{"compound": "nickel disilicide (111)/cobalt disilicide (111)", "method": "r2SCAN+rVV10", "work of separation [J/m²]": 3.54, "shortest distance across [Å]": 2.23, "contact potential [eV]": -0.648}